Computed values

Within scalar-relativistic CCSD(T), a pair of neutral Li and Mo atoms in vacuum (zero of energy at infinitely separated atoms, lowest electronic state obtained) (remark: not checked against measurements) is found to have an interaction energy at a separation of 0.35 Å of 791.3 eV, an interaction energy at a separation of 0.4 Å of 563.8 eV, an interaction energy at a separation of 0.45 Å of 408.4 eV, an interaction energy at a separation of 0.5 Å of 301.0 eV, an interaction energy at a separation of 0.6 Å of 172.9 eV and an interaction energy at a separation of 0.7 Å of 105.5 eV.
Within ωB97M-V//ωB97X-D3(BJ), gaseous ZrCl2(OCH2CF3) (name: dichloro(2,2,2-trifluoroethoxo)zirconium) (remark: not checked against measurements) is found to have an adiabatic electron affinity of 1.21 eV.
The band of the antisymmetric N-H stretch of NH2 bonded to Si (the lower in wavenumber of 2 such; 2 modes per cell) on a-Si₃N₄ with 4.3 NH₂ sites/nm² and 4.3 NH sites/nm² (simulation cell of 1.2 nm²) was studied in rev-vdW-DF2 (remark: one small patch, and a learned potential made the glass), where its mean bond length ⟨r⟩ of the stretching bonds equals 1.024 Å.
Within ωB97M-V/SMD//B3LYP-D4, the intermediate in the aqueous cleavage of the Si-O bond of Si((CH2)3NH2)(OH)2-OSiH3 (a cluster model of a low-k film or a silane's monolayer) by OH⁻ (3 further explicit waters, etchant at 1 mol/L, associative path; at this point: adduct) is found to have a Si-O WBO (bond to leaving group) of 0.52, a central Si atomic charge (IAO) of 1.75 e and an IAO charge on the leaving O of -1.05 e.
The reaction Zr(HCOO)* + 3 F* → Zr vacancy + ZrF3(HCOO)(g) at a top Zr atom (originally bonded to already come out onto the surface, 6.4 Å from its site, and has 6 F) on fluorinated m-ZrO₂(1̄11), F areal density 18.0 × 10¹⁴ cm⁻² (on a reconstructed surface, cell area 1.33 nm²) was studied in r2SCAN+rVV10 (remark: not checked against measurements; includes a rearrangement of the surface; the surface has many rebuilt forms, and lower ones may exist; the surface is metastable, as it has a lower form), where its etch product desorption energy equals 3.20 eV.
Within r2SCAN on r2SCAN+rVV10 geometries, a C atom (in C10H10ClHf; bonded to H, 2 C and Hf; one of 10 alike) of the adsorbed product of the step O-H* + HfCp2Cl2 → O-Hf(C5H5)2Cl* + HCl on OH-terminated m-HfO₂(1̄11) (terminal OH: 2.3 nm⁻², bridging OH: 2.3 nm⁻²) (adsorption density 0.76 nm⁻²) (remark: the product may have lower forms) is found to have a ground-state Bader charge of C of -0.14 e, a Bader charge of C with the core hole (hole charge included) of -1.28 e, an extra electrons in the adsorbate's Bader volumes with the core hole relative to the ground state (overestimate of charge transfer) of 0.14 and a full span of initial-state C 1s XPS shifts within the set of like atoms (highest − lowest) of 0.39 eV.
The point defect C_Zn in wurtzite ZnO (P6₃mc) (charge state +2, off-center C, free-carrier scattering neglected, defect concentration 1×10²⁰ cm⁻³) was studied in PBEsol (partly with r2SCAN force constants) + T-matrix and Boltzmann transport (remark: the same calculation in r2SCAN missed its lab check on dopants that give free carriers; the defect's scattering is probably a little low; rough, as an atom is too loosely held to be harmonic), where its lattice thermal conductivity perpendicular to the c axis at room temperature equals 13.6 W/(m·K) and its phonon thermal conductivity parallel to the c-axis at room temperature equals 18.6 W/(m·K).
A Ga atom (bonded to 4 O at 1.80 to 1.90 Å) (the higher in coupling of 2 such) in amorphous mixed oxide of indium, gallium and zinc in the atomic proportions 2:3:1 (no defects, quench #1) was studied in HSE06 on r2SCAN geometries (remark: such values missed their lab check; a learned potential made the glass), where its ⁷¹Ga NMR quadrupolar coupling parameter C_Q equals -18.3 MHz.
the reaction N₂H₄* + F* → NH₂NH* + HF* on the Ir(211) surface was studied in harmonic transition-state theory on rev-vdW-DF2 (remark: this method missed its lab check on barriers), where its log10 of the forward rate coefficient in s⁻¹ per surface site at 200 °C, for unit coverages of the reactants equals 10.4, its log10 of the forward rate coefficient in s⁻¹ per surface site at 300 °C, for unit coverages of the reactants equals 10.7, its log10 of the forward rate coefficient in s⁻¹ per surface site at 400 °C, for unit coverages of the reactants equals 11.0 and its log10 of the reverse rate constant in s⁻¹ at 300 °C, per site at unit coverages equals 12.3.
Within DFT-r2SCAN, wurtzite-type GaN with zinc substituted on 12.5% and zirconium on 12.5% of the cation sites (fully relaxed, single Ga₃₆Zn₆Zr₆N₄₈ SQS) (remark: not checked against measurements) is found to have a square of the thickness-mode electromechanical coupling factor k_t of 6.3 %.
The reaction Ta(NtBu)(NMe2)3 → C10H26N4Ta* + H* (by C-H scission; Ta(NtBu)(NMe2)3 = (tert-butylimido)tris(dimethylamido)tantalum) at a full inhibitor layer of aniline (bound by aniline → C6H6N* + ½ H2; 2.0 per nm²) on bare W(110) slab (1.48 nm² supercell, gas pressure 10 Pa) was studied in transition-state theory on r2SCAN+rVV10 (remark: not checked against measurements; with estimated vibrations), where its Arrhenius activation energy of the reaction from the adsorbed state at 250 °C equals 0.29 eV, its log10(A / s⁻¹) for the reaction from the adsorbed state at 250 °C equals 9.1, its log10 of the surface reaction rate constant relative to the adsorbed state, k in s⁻¹, T = 250 °C equals 6.3, its log10 of the rate constant of the reverse reaction in s⁻¹ at 250 °C equals 4.5 and its base-10 logarithm of the reactive sticking coefficient, 250 °C equals -3.5.
Within DFT-PBEsol, the Σ27 (115)[1-10] symmetric tilt grain boundary in rock-salt TiC (remark: not checked against measurements) is found to have a σ_GB (grain boundary energy) of 1.884 J/m^2.
Within scalar-relativistic r2SCAN, a pair of neutral Ge and Cs atoms in vacuum (zero of energy at infinitely separated atoms, lowest electronic state obtained) (remark: not checked against measurements) is found to have an interaction energy at a separation of 2.2 Å of 1.593 eV, an interaction energy at a separation of 2.4 Å of 0.308 eV, an interaction energy at a separation of 2.6 Å of -0.809 eV and an interaction energy at a separation of 2.8 Å of -1.436 eV.
Within DD-PBE0 + transition-state theory with r2SCAN prefactors, H_i in amorphous InGaZnO₄ with a low mass density of 5.24 g/cm³ (mean across samples) (remark: a learned potential made the glass; the activation energy is too high, to judge by measurements) is found to have a trap-limited defect diffusivity at 100 °C as log10(D in cm²/s), E_F at the CBM, trapping in charge state -1 of -24.5, a trap-limited defect diffusivity at 200 °C as log10(D in cm²/s), E_F at the CBM, trapping in charge state -1 of -19.6, a trap-limited defect diffusivity at 300 °C as log10(D in cm²/s), E_F at the CBM, trapping in charge state -1 of -16.4 and a trap-limited defect diffusivity at 400 °C as log10(D in cm²/s), E_F at the CBM, trapping in charge state -1 of -14.1.
An O atom (bonded to 2 Ga and 1 Zn; 2.56 Å from the defect) at interstitial H (charge -1; as H on metal; nearest metals In at 1.8 Å, Ga at 2.2 Å, Ga at 2.7 Å, Zn at 3.1 Å and In at 3.1 Å) in amorphous In-Ga-Zn oxide (In:Ga:Zn = 1:2:1) was studied in DFT-r2SCAN (remark: not checked against measurements; a learned potential made the glass; usually not the lowest form at this charge; without the cell's charged background, about 0.2 eV higher per unit of positive charge; with the core hole its sign may differ), where its initial-state O 1s core-level shift (CLS) from the mean O binding energy in the defect-free film equals 0.09 eV and its initial-state O 1s core-level shift (CLS) from the same atom's binding energy in the pristine structure equals 0.02 eV.
Within ωB97M-V//ωB97X-D3(BJ), the gas-phase dissociation AlMe2(CH2tBu)⁺ → AlMe2⁺ + CH2tBu (remark: not checked against measurements) is found to have a dissociation energy at 0 K of 1.31 eV.
Within DFT-r2SCAN, an interstitial Ru in organosilicate glass (SiCOH) with a methyl-to-Si ratio of 1 (q = 0, mean over supercells) (remark: the glass is a bond-switching model; a saddle is unconfirmed; an electronic state is unsure) is found to have an atoms-in-molecules charge of Ru at the migration TS of 0.24 e, a net spin moment at the transition state of migration of 0.7 Bohr magnetons, a shortest interatomic distance to Ru at the migration transition state of 1.77 Å and a transition-state strain energy of the glass matrix for migration of 7.32 eV.
the gas-phase dissociative ionization e⁻ + ZrEtCl2 → ZrEtCl⁺ + Cl + 2 e⁻ was studied in ωB97M-V//ωB97X-D3(BJ) (remark: not checked against measurements), where its 0 K thermochemical threshold energy equals 11.67 eV.
Within ωB97M-V/SMD//B3LYP-D4, Si-Si bond scission by HF(aq) in Si(SiH₃)(SnH₃)(OH)-SiH₃ (a molecular model of SiGeSn) (explicit solvation by 3 further H2O, 1 mol dm⁻³ etchant, by an associative mechanism) (remark: this method missed its lab check) is found to have an electronic complexation energy (reactant complex minus separated reactants) of -34.2 kJ/mol, an electronic energy of the first transition structure (Si–F formation accompanied by 2 H transfers) measured from the reactants at infinite separation of 0.1 kJ/mol, a relative electronic energy of the adduct intermediate (separated reactants set to zero) of -16.4 kJ/mol and an electronic energy change from the isolated reactants to the product complex of -132.4 kJ/mol.
Vacancy-mediated indium diffusion in TiSi₂ (Fddd) (replacing silicon, with a silicon-site vacancy as its partner, axes labelled in order of increasing length a, b, c) was studied in PBEsol on r2SCAN geometries (remark: the same calculation in r2SCAN missed its lab check), where its diffusion activation energy at constant vacancy concentration equals 0.56 eV.
Within ωB97X-D3(BJ), the transition state for the gas-phase ligand-exchange reaction SiH₃N(CH₃)₂ + Al(CH₃)₂Cl → SiH₂ClN(CH₃)₂ + AlH(CH₃)₂ (singlet-state reaction) is found to have a length of the breaking Si–H bond of 1.88 Å, a Mayer bond order for the Si-H bond being cleaved of 0.33, a length of the breaking Al–Cl bond of 2.33 Å, a Mayer bond order for the Al-Cl bond being cleaved of 0.54, a length of the developing silicon–chlorine bond of 2.25 Å and a Mayer bond order of the developing silicon–chlorine bond of 0.71.
Within B2GP-PLYP-D3(BJ)//ωB97X-D3(BJ), the gas-phase dissociative electron attachment e⁻ + StBu → (CH3)2CS + CH3⁻ (parent molecule: tert-butanethiyl radical) (remark: not checked against measurements) is found to have a 0 K thermochemical threshold energy of 1.34 eV.
TaO(OH)₃(H₂O)₂ + C₄H₄O₄ = Ta(C₄H₂O₄)(OH)₃(H₂O) + 2 H₂O (aqueous) (ligand, in any protonation state: maleate) was studied in ωB97M-V/C-PCM//B3LYP-D4 with no outer waters (remark: not checked against measurements, and ωB97M-V/SMD's mean absolute error on binding constants is 8.1 log units), where its base-10 logarithm of the equilibrium constant at 25 °C equals 7.3.
A surface F atom (bonded to Al, and to Al of the adsorbate; level with the adsorbate-free surface's top heavy atom; one of 2 alike) beside reacted AlCl3 (split into AlCl2 (on Al and F) and Cl (on Al)) on AlN(0001), with three F for every four top Al atoms (coverage 1.00 per nm²) was studied in r2SCAN+rVV10 (remark: the slab has an unscreened polarization field; other products may be lower), where its fluorine–aluminum bond length equals 1.79 Å and its d(F–Al_ads) equals 1.75 Å.
gaseous Al(NEt2)3 (name: tris(diethylamido)aluminium) was studied in binary-encounter-Bethe (BEB) theory on Hartree-Fock orbitals with an ωB97M-V threshold (remark: not checked against measurements), where its total electron-impact ionization cross section at 50 eV equals 38.6 Å², its total electron-impact ionization cross section at 70 eV equals 41.1 Å², its total electron-impact ionization cross section at 100 eV equals 40.2 Å², its total electron-impact ionization cross section at 200 eV equals 31.9 Å², its total electron-impact ionization cross section at 500 eV equals 18.7 Å² and its total electron-impact ionization cross section at 1000 eV equals 11.3 Å².
NCCN* → 2 CN* on Rh(111) was studied in harmonic transition-state theory on rev-vdW-DF2 (remark: this method missed its lab check on barriers), where its log10(k_f/s⁻¹) at 200 °C equals 6.0, its log10(k_f/s⁻¹) at 300 °C equals 7.2, its log10(k_f/s⁻¹) at 400 °C equals 8.0 and its log10 of the reverse rate constant in s⁻¹ at 300 °C, per site at unit coverages equals 0.9.
Within PBEsol on HSE06 geometries, the point defect N_O in tetragonal rutile SnO₂ (net charge +3, spin quantum number 1, approx. C1 local symmetry) (remark: such values missed their lab check; this charge is never the stable one; not corrected for spin contamination) is found to have a D_SS of 25160 MHz and a magnitude of the zero-field splitting parameter E (spin-spin contribution only) of 349 MHz.
Within scalar-relativistic r2SCAN, an isolated pair of neutral Xe and Hf atoms (lowest electronic state found, relative to the separate atoms) (remark: not checked against measurements) is found to have an interaction energy at a separation of 0.4 Å of 8379.6 eV, an interaction energy at a separation of 0.45 Å of 5775.1 eV, an interaction energy at a separation of 0.5 Å of 4114.7 eV, an interaction energy at a separation of 0.6 Å of 2245.0 eV, an interaction energy at a separation of 0.7 Å of 1282.0 eV and an interaction energy at a separation of 0.8 Å of 760.6 eV.
Within CCSD(T)//ωB97X-D3(BJ), the gas-phase dissociative electron attachment e⁻ + tBuOH → CH3C(CH2)(CH3)OH⁻ + H (parent molecule: tert-butanol) (remark: not checked against measurements) is found to have a 0 K thermochemical threshold energy of 3.69 eV.
splitting of chemisorbed SiBrI₃ into adsorbed SiBrI₂ and an iodine adatom on Si-terminated WSi₂(112) with the tetragonal structure was studied in r2SCAN+rVV10//rev-vdW-DF2 (remark: the same calculation in rev-vdW-DF2 missed its lab check), where its transition-state level on the energy profile, with the gas-phase reactant as zero equals -2.10 eV.
Within r2SCAN-D4//ωB97X-D3(BJ), gaseous Ru(dmbd)(CO) (name: carbonyl(2,3-dimethylbutadiene)ruthenium) (remark: not checked against measurements) is found to have an IE_v of 7.28 eV, an adiabatic ionisation energy of 6.78 eV, an EA_v of 0.48 eV, an adiabatic electron affinity of 0.84 eV and a VDE of the anion of 1.00 eV.
aqueous Si–N bond cleavage in Si(NH₂)₂F-NHSiH₃ (Si3N4 cluster model) by H2O with the assistance of H₃PO₄ (3 extra explicit H2O, [etchant] = 1 M, associative alternative to the lowest pathway found) was studied in r2SCAN-D4/SMD//B3LYP-D4 (remark: this method missed its lab check; ωB97M-V's Si-N barriers are far below those from measured etch rates), where its Gibbs free energy of activation ΔG‡ at 25 °C for the greatest climb from the reactants or any previously reached minimum equals 93.2 kJ/mol.